Simulation summary

An O atom (bonded to 2 In, 1 Ga and 1 Zn; to 1 In and 3 Zn without the defect; 2.76 Å from the defect) at an O vacancy holding one H (charge -1; as H on metal; the missing O was bonded to 1 In and 3 Zn; nearest metals In at 1.6 Å, In at 1.8 Å, Zn at 2.0 Å, Zn at 3.6 Å and In at 3.9 Å) in InGaZnO4 quenched into the amorphous state at 270 K ps⁻¹ was studied in HSE06 on r2SCAN geometries (remark: such values missed their lab check; a learned potential made the glass; metals trap two of the electrons, and in HSE06 such forms are almost never as stable as charge +1; includes a lasting rearrangement of the glass), where its oxygen-17 quadrupolar coupling C_Q equals 3.30 MHz.